Relaxed structures from a DFT study of the aqueous cleavage of the Si-O bond of SiF3-OSi(OH)F2 (a cluster model of SiO2) by H3PO4; 3 further explicit waters

They can include metastable forms and fragments. Learned potentials proposed many of the starting structures.

An intermediate (5 F, 10 H, 9 O, 1 P and 2 Si atoms, singlet), relaxed in B3LYP-D4 in a continuum of water:
27
pbc="F F F"
O 0.398 -2.079 -1.286
Si -1.215 -1.908 -1.465
F -1.884 -2.61 -0.192
F -1.683 -2.846 -2.675
O -1.717 -0.433 -1.732
Si -1.357 1.114 -1.035
F -0.811 2.551 -0.357
F -2.879 1.296 -0.389
F -1.696 1.877 -2.481
O -1.551 1.021 2.746
P -0.375 0.452 1.879
O -0.086 -0.891 2.566
O 0.803 1.452 2.035
O -0.737 0.23 0.427
O 1.261 -2.58 1.312
O 0.468 0.858 -1.695
O 2.362 1.712 -0.028
H 0.916 -1.282 -1.506
H -1.821 1.938 2.553
H 0.477 -1.614 2.039
H 1.44 1.555 1.251
H 1.035 -3.487 1.573
H 1.002 -2.503 0.364
H 1.207 1.222 -1.128
H 0.606 1.184 -2.6
H 2.68 2.62 -0.167
H 3.156 1.152 -0.008

The products' complex (5 F, 10 H, 9 O, 1 P and 2 Si atoms, singlet), relaxed in B3LYP-D4 in a continuum of water:
27
pbc="F F F"
O 2.28 -1.437 -1.824
Si 0.753 -1.256 -2.278
F -0.252 -1.871 -1.179
F 0.568 -2.203 -3.554
O 0.325 0.246 -2.628
Si -2.562 1.071 -0.302
F -2.78 2.44 0.571
F -2.694 -0.303 0.554
F -4.184 1.042 -0.705
O -0.293 2.783 1.985
P 0.068 1.418 1.313
O -0.096 0.328 2.402
O 1.543 1.568 0.894
O -0.811 1.151 0.107
O 0.619 -2.016 1.626
O -2.076 1.063 -1.889
O 2.801 -0.639 0.688
H 2.577 -1.112 -0.934
H -1.212 3.081 1.835
H 0.135 -0.632 2.127
H 2.102 0.704 0.819
H 0.159 -2.268 0.804
H 0.507 -2.759 2.241
H -0.582 0.586 -2.384
H -2.787 0.994 -2.545
H 3.68 -0.706 1.094
H 2.21 -1.271 1.162
